DFT results

Q: What does DFT-PBE give for AlB2-type ZrB2 [P6/mmm]?
A: The ΔHf is -1.02 eV per atom.
When it is measured, the formation enthalpy is -76 kcal/mol, or -1.1 eV/atom.

Q: What does DFT-r2SCAN give for Ti3V2Sn3 [P63/mcm]?
A: The ΔHf is -0.29 eV per atom.